{"formula": "rhombohedral ScInO3", "sg": "#155", "case": "-3% equibiaxial strain in (0001)", "xc": "PBEsol0", "calculated direct band gap [eV]": 5.519}
{"formula": "zinc-blende GaN", "case": "under uniaxial strain of +3% in the [111] direction", "xc": "HSE06@PBE", "calculated direct band gap [eV]": 2.490, "observed": "unstrained GaN (zincblende, F-43m): band gap = 3.24 eV (300 K, direct)"}